At the AM05 level, a neutral interstitial H atom in Na<sub>2</sub>Nb<sub>2</sub>Se<sub>3</sub>S [No. 156] (pure-element reservoirs, 32-atom supercell) (remark: doubtful: it includes the strain energy of another functional's geometry) shows a ΔE<sub>f</sub> of 0.49 eV.
At the r²SCAN level, a neutral Pd-on-Ga antisite in RuPdGa<sub>2</sub> [No. 225] (32-atom supercell) shows a mean density of states in a window of roughly ±0.4 eV centred on E<sub>F</sub> of 0.357 states/eV per atom.
According to MACE-MPA-0 (machine-learned potential), the NiCu<sub>3</sub> (001) surface [No. 59] (film 4.3 angstroms in thickness) has a surface energy per unit area of 1.37 J m⁻².
According to optB86b-vdW, MgBeSi<sub>2</sub>As<sub>3</sub>P [No. 1] (remark: doubtful: it includes the strain energy of another functional's geometry) has an E<sub>mix</sub> (ref. MgBeSi<sub>2</sub>As<sub>4</sub> and MgBeSi<sub>2</sub>P<sub>4</sub>, both I-4) of 2.938 meV/atom.